{"compound": "Cs2MgFe(CN)6", "space_group": "Fm-3m", "system": "p-type transport", "method": "r2SCAN + SOC", "Seebeck coefficient at room temperature and a carrier concentration of 1e+18 cm⁻³ [uV/K]": 756, "Seebeck coefficient at room temperature and a carrier concentration of 1e+19 cm⁻³ [uV/K]": 558, "Seebeck coefficient at room temperature and a carrier concentration of 1e+20 cm⁻³ [uV/K]": 360, "Seebeck coefficient at room temperature and a carrier concentration of 1e+21 cm⁻³ [uV/K]": 167}
{"compound": "Sn4TeS3", "space_group": "Pm", "method": "r2SCAN+rVV10", "phonon free energy F_ph(50 K) [meV per atom]": 23, "phonon free energy F_ph(100 K) [meV per atom]": 16, "phonon free energy F_ph(200 K) [meV per atom]": -10, "phonon free energy F_ph(298 K) [meV per atom]": -48, "phonon free energy F_ph(600 K) [meV per atom]": -207, "phonon free energy F_ph(1000 K) [meV per atom]": -478}
{"compound": "SbO(PO4)", "space_group": "C2/c", "system": "T/K = 600", "method": "r²SCAN", "intragrain lattice thermal conductivity along a for a grain size of 100 nm [W m⁻¹ K⁻¹]": 2.4, "lattice thermal conductivity along the b axis within a single 100 nm grain [W m⁻¹ K⁻¹]": 2.1, "c-axis lattice thermal conductivity of a single 100 nm grain [W m⁻¹ K⁻¹]": 3.2}
{"compound": "Lu(SeO3)F", "space_group": "P2_1/m", "system": "p-type transport", "method": "HSE06 + SOC", "maximum PF/τ at room temperature [×10¹⁰ W/(m K² s)]": 16, "maximum PF/τ at 600 K [×10¹⁰ W/(m K² s)]": 32, "maximum PF/τ at 900 K [×10¹⁰ W/(m K² s)]": 44}
{"compound": "BiNi2BP2O10", "space_group": "P2_1/m", "method": "r2SCAN+U", "averaged Bi self-IFC [N/m]": 215, "averaged Ni self-IFC [N/m]": 167, "averaged B self-IFC [N/m]": 473, "averaged P self-IFC [N/m]": 1008, "averaged O self-IFC [N/m]": 351}
{"compound": "Cu4FeGe2S7", "space_group": "C2", "system": "at 300 K", "method": "r²SCAN", "phonon thermal conductivity (κ_ph) [W m⁻¹ K⁻¹]": 7.2, "k_L (no isotope scattering) [W m⁻¹ K⁻¹]": 7.2, "lattice thermal conductivity at a grain size of 100 nm [W m⁻¹ K⁻¹]": 2.9, "phonon thermal diffusivity [mm²/s]": 3.5, "constant-volume heat capacity [MJ/(m³ K)]": 2.04, "heat-capacity-weighted anharmonic phonon linewidth as a percentage of frequency": 2.9}
{"compound": "Cu9SbAs2S12", "space_group": "I-42m", "system": "holes", "method": "HSE06 + SOC", "maximum PF/τ at room temperature [×10¹⁰ W/(m K² s)]": 16, "maximum PF/τ at 600 K [×10¹⁰ W/(m K² s)]": 33, "maximum PF/τ at 900 K [×10¹⁰ W/(m K² s)]": 54}
{"compound": "Sn3Te4", "space_group": "R-3m", "method": "r2SCAN+rVV10", "remark": "without LO-TO splitting", "highest phonon wavenumber at q = 0 (without LO–TO splitting) [cm-1]": 167}